{"compound": "Sr2AlOsO6", "space_group": "Cmmm", "method": "DFT (r2SCAN)", "magnetic moment [μB/atom]": 0.00}
{"compound": "TaNbTe", "space_group": "P4/nmm", "method": "DFT-PBE", "magnetic moment [μB/atom]": 0.00}
{"compound": "CsFeOSe", "space_group": "P4_1", "method": "DFT (r2SCAN)", "magnetic moment [μB/atom]": 0.00}
{"compound": "CuMnO3F", "space_group": "Imma", "method": "DFT (r2SCAN)", "magnetic moment [μB/atom]": 0.00}
{"compound": "CoMnSe2", "space_group": "R3m", "method": "DFT (r2SCAN)", "magnetic moment [μB/atom]": 0.00}
{"compound": "Na5AgAs2", "space_group": "Pmmn", "method": "DFT (r2SCAN)", "magnetic moment [μB/atom]": 0.00}
{"compound": "Ag2Te", "space_group": "P-3m1", "method": "DFT-PBE", "magnetic moment [μB/atom]": 0.00}
{"compound": "Ba3Pb5", "space_group": "Cmcm", "method": "DFT (r2SCAN)", "magnetic moment [μB/atom]": 0.00}
{"compound": "Li4TiS4", "space_group": "Cmcm", "method": "r2SCAN+rVV10", "magnetic moment [μB/atom]": 0.00}
{"compound": "Lu13Pd6", "space_group": "Im-3", "method": "DFT (r2SCAN)", "magnetic moment [μB/atom]": 0.16}
{"compound": "LuCr3Se6", "space_group": "C2/m", "method": "r2SCAN+rVV10", "magnetic moment [μB/atom]": 0.00}
{"compound": "NaCuFe2Te4", "space_group": "Cm", "method": "DFT (r2SCAN)", "magnetic moment [μB/atom]": 0.00}
{"compound": "tripotassium arsenide", "space_group": "P6_3/mmc", "method": "r2SCAN+rVV10", "magnetic moment [μB/atom]": 0.00}
{"compound": "CuCoF6", "space_group": "I4/m", "method": "r2SCAN+U", "magnetic moment [μB/atom]": 0.25}
{"compound": "ThClF3", "space_group": "Cmcm", "method": "hybrid DFT (HSE06)", "magnetic moment [μB/atom]": 0.00}
{"compound": "Y3Ag4Ge4", "space_group": "Immm", "method": "DFT (r2SCAN)", "magnetic moment [μB/atom]": 0.00}
{"compound": "NiMn2F6", "space_group": "P4_2/mnm", "method": "r2SCAN+U", "magnetic moment [μB/atom]": 0.00}
{"compound": "RbLiF2", "space_group": "C2/c", "method": "DFT (r2SCAN)", "magnetic moment [μB/atom]": 0.00}
{"compound": "GdAu2", "space_group": "Fddd", "method": "DFT (r2SCAN)", "magnetic moment [μB/atom]": 2.46}
{"compound": "potassium tetrafluoromanganate(III)", "space_group": "I-4", "method": "DFT-PBE", "magnetic moment [μB/atom]": 0.67}
{"compound": "KAlTiO4", "space_group": "R3", "method": "r2SCANh", "magnetic moment [μB/atom]": 0.00}
{"compound": "RbNaHfF6", "space_group": "P4/nmm", "method": "DFT-PBEsol", "magnetic moment [μB/atom]": 0.00}
{"compound": "LuY2O4F", "space_group": "R-3m", "method": "hybrid DFT (HSE06)", "magnetic moment [μB/atom]": 0.00}
{"compound": "BaCrO3", "space_group": "I4/mcm", "method": "DFT (r2SCAN)", "magnetic moment [μB/atom]": 0.00}